DFT results

We ran r²SCAN on YAl2 (P63/mmc) and found that its average volume per atom is 20.2 Å3/atom. We ran r2SCAN+rVV10 on Pu2PaRb2Se6 (C2/m, #12) and found that its calculated band gap is 0.21 eV.